## SrAg2Te2 (I4/mmm, #139)
MN15-L results
electron effective mass m*: 0.25 m_0

## SrCaMo2O8 (I-4, #82)
PBEsol results
electron effective mass m*: 2.65 m_0

## SnGe2Se6 (C2/c, #15)
GLLB-SC results
electron effective mass m*: 0.32 m_0

## BeCaSSe (P3m1)
PBEsol results
electron effective mass m*: 0.29 m_0

## MgAl2ZrO6 (P-3m1, #164)
PBEsol results
remark: doubtful
electron effective mass m*: 3.77 m_0

## AgAlSSe (I212121, #24)
SG4 results
electron effective mass m*: 0.17 m_0

## Rb2CdSnCl6 (R-3, #148)
LDA results
electron effective mass m*: 0.39 m_0

## SnPtO4 (Fdd2, #43)
MVS results
electron effective mass m*: 0.52 m_0

## ScZn3AlO6 (R3m, #160)
PBEsol results
electron effective mass m*: 0.32 m_0

## SrLa2ZrO6 (R3, #146)
HSE06 results
electron effective mass m*: 0.56 m_0

## Li2ZnGeTe2Se2 (P1, #1)
r2SCAN results
remark: doubtful
electron effective mass m*: 0.70 m_0

## SrCaTe6 (P-4)
TASK results
electron effective mass m*: 0.40 m_0